1. HfNZr (P3m1), (11-20) facet, t_film = 4.8 Å: HSE (remark: doubtful: it includes the strain energy of another functional's geometry) surface energy 2.20 J/m²
2. AgN2NaO4 (Fdd2), (100) facet, t_film = 9.6 Å: r²SCAN electron affinity 3.45 eV
3. AsFSrZn (P4/nmm), (100) facet, t_film = 8.1 Å: vdW-DF-C09 theoretical band gap 1.21 eV
4. Cs4O4Ru (C2/m), (010) facet, t_film = 6.6 Å: GGA-PBEsol surface energy 0.33 J/m²
5. Ga5In2P3Sb4 (Cm): OFR2 theoretical gap between filled and empty levels 0.000 eV
6. PtBiSe (Pmn21): PET-MAD-S 1.6 (machine-learned potential) volume 24.0 Å³ per atom
7. AgNiSc2 (P4/mmm), (110) facet, t_film = 6.7 Å: r²SCAN+rVV10 density of states within about 0.2 eV of the Fermi level 0.717 states/eV per atom
8. La2Bi2O4I3Br (I4mm): r²SCAN+D3(BJ) onset of strong absorption (10 per μm) 3.452 eV, reflectance at 589 nm 19.43 %, refractive index at 589 nm 2.576, extinction coefficient at 589 nm 0.000, refractive index at 193 nm 1.886, extinction coefficient at 193 nm 1.593
9. La4Sn3Y (I4/mcm), (101) facet, t_film = 5.6 Å: GGA-PBEsol work function 3.04 eV
10. Rh6VW (P-6m2), point defect Vac_{Rh}⁰ (site 1 of 2), 24 atoms per supercell: HSE12s density of states within about 0.4 eV of the Fermi level 0.559 states/eV per atom
11. ordered Mg0.5Cd0.5Te (P1), point defect Hg_{Cd} (site 1 of 2), 1 out of 8: AM05 (remark: doubtful: it includes the strain energy of another functional's geometry) substitution energy 0.51 eV
12. ordered Zr0.5Ti0.5N (P3m1), point defect C_{N} (site 2 of 6), 5.56% C doping: r²SCAN lattice constant a 3.136 Å, lattice constant c 15.30 Å, mean distance from the doped site to its 6 nearest neighbours 2.131 Å, change in volume per atom 0.402 %